Calculated properties

Q: What does transition-state theory with Eckart tunneling on PBE0-D3(BJ)//ωB97X-D3(BJ) give for the gas-phase reaction NiCl2 + PH3 → Ni(PH2)Cl + HCl (remark: the same calculation in ωB97M-V missed its lab check on rates)?
A: The log10 k at 100 °C (high-pressure limit, k in cm³ molecule⁻¹ s⁻¹) is -20.7, the log10 k at 200 °C (high-pressure limit, k in cm³ molecule⁻¹ s⁻¹) is -18.8, the log10 k at 300 °C (high-pressure limit, k in cm³ molecule⁻¹ s⁻¹) is -17.6 and the log10 k at 400 °C (high-pressure limit, k in cm³ molecule⁻¹ s⁻¹) is -16.7.

Q: What does transition-state theory with Eckart tunneling on PW6B95-D3(BJ)//ωB97X-D3(BJ) give for the gas-phase abstraction Rh(EtCp)(CO)2 + O → Rh(cyclo[C(CHCH3)CHCHCHCH])(CO)2 + OH (remark: not checked against measurements; overstated, as the saddle lies below the reactants)?
A: The log10 k at 100 °C (high-pressure limit, k in cm³ molecule⁻¹ s⁻¹) is -9.2, the log10 k at 200 °C (high-pressure limit, k in cm³ molecule⁻¹ s⁻¹) is -9.2, the log10 k at 300 °C (high-pressure limit, k in cm³ molecule⁻¹ s⁻¹) is -9.2 and the log10 k at 400 °C (high-pressure limit, k in cm³ molecule⁻¹ s⁻¹) is -9.3.

Task: estimate the transition-state theory with Eckart tunneling on PBE0-D3(BJ)//ωB97X-D3(BJ) result for the ligand redistribution MoH(O)2F(g) + SiH4(g) → MoH2(O)2(g) + SiH3F(g) (remark: not checked against measurements).
Answer: log10 k at 100 °C (high-pressure limit, k in cm³ molecule⁻¹ s⁻¹) -21.9, log10 k at 200 °C (high-pressure limit, k in cm³ molecule⁻¹ s⁻¹) -20.1, log10 k at 300 °C (high-pressure limit, k in cm³ molecule⁻¹ s⁻¹) -18.9 and log10 k at 400 °C (high-pressure limit, k in cm³ molecule⁻¹ s⁻¹) -18.0

Q: What does transition-state theory with Eckart tunneling on CCSD(T)//ωB97X-D3(BJ) give for the gas-phase protolysis ZrCl4 + HBr → ZrBrCl3 + HCl (remark: the same calculation in ωB97M-V missed its lab check on rates; its basis overbinds saddles with such heavy atoms, so the barrier is probably too low)?
A: The log10 k at 100 °C (high-pressure limit, k in cm³ molecule⁻¹ s⁻¹) is -16.4, the log10 k at 200 °C (high-pressure limit, k in cm³ molecule⁻¹ s⁻¹) is -15.6, the log10 k at 300 °C (high-pressure limit, k in cm³ molecule⁻¹ s⁻¹) is -15.0 and the log10 k at 400 °C (high-pressure limit, k in cm³ molecule⁻¹ s⁻¹) is -14.6.

Task: estimate the transition-state theory with Eckart tunneling on r2SCAN-D4//ωB97X-D3(BJ) result for the gas-phase reaction W(OH)F5 + H2O → W(OH)2F4 + HF (remark: the same calculation in ωB97M-V missed its lab check on rates).
Answer: log10 k at 100 °C (high-pressure limit, k in cm³ molecule⁻¹ s⁻¹) -22.3, log10 k at 200 °C (high-pressure limit, k in cm³ molecule⁻¹ s⁻¹) -20.7, log10 k at 300 °C (high-pressure limit, k in cm³ molecule⁻¹ s⁻¹) -19.6 and log10 k at 400 °C (high-pressure limit, k in cm³ molecule⁻¹ s⁻¹) -18.9

Q: What does transition-state theory with Eckart tunneling on PW6B95-D3(BJ)//ωB97X-D3(BJ) give for the ligand redistribution SnCl2(g) + Al(C2H5)3(g) → Sn(C2H5)Cl(g) + Al(C2H5)2Cl(g) (remark: not checked against measurements; in ωB97M-V at 300 °C it's limited by collisions, so only an upper bound; overstated, as the saddle lies below the reactants)?
A: The log10 k at 100 °C (high-pressure limit, k in cm³ molecule⁻¹ s⁻¹) is -9.6, the log10 k at 200 °C (high-pressure limit, k in cm³ molecule⁻¹ s⁻¹) is -9.6, the log10 k at 300 °C (high-pressure limit, k in cm³ molecule⁻¹ s⁻¹) is -9.9 and the log10 k at 400 °C (high-pressure limit, k in cm³ molecule⁻¹ s⁻¹) is -10.5.

Task: estimate the transition-state theory with Eckart tunneling on ωB97M-V//ωB97X-D3(BJ) result for the ligand redistribution SiBr4(g) + SiH2Cl2(g) → SiHBr3(g) + SiHBrCl2(g) (remark: not checked against measurements).
Answer: log10 k at 100 °C (high-pressure limit, k in cm³ molecule⁻¹ s⁻¹) -40.5, log10 k at 200 °C (high-pressure limit, k in cm³ molecule⁻¹ s⁻¹) -35.1, log10 k at 300 °C (high-pressure limit, k in cm³ molecule⁻¹ s⁻¹) -31.6 and log10 k at 400 °C (high-pressure limit, k in cm³ molecule⁻¹ s⁻¹) -29.1

Task: estimate the transition-state theory with Eckart tunneling on PBE0-D3(BJ)//ωB97X-D3(BJ) result for the gas-phase reaction MoOCl3F + HF → MoOCl2F2 + HCl (remark: the same calculation in ωB97M-V missed its lab check on rates).
Answer: log10 k at 100 °C (high-pressure limit, k in cm³ molecule⁻¹ s⁻¹) -17.5, log10 k at 200 °C (high-pressure limit, k in cm³ molecule⁻¹ s⁻¹) -16.7, log10 k at 300 °C (high-pressure limit, k in cm³ molecule⁻¹ s⁻¹) -16.0 and log10 k at 400 °C (high-pressure limit, k in cm³ molecule⁻¹ s⁻¹) -15.6